Computed values

- ZnAs2 (Pna21, #33): B1WC calculated band gap 1.8 eV; vs experiment: ZnAs2 (P21/c): band gap 0.9 eV (298 K)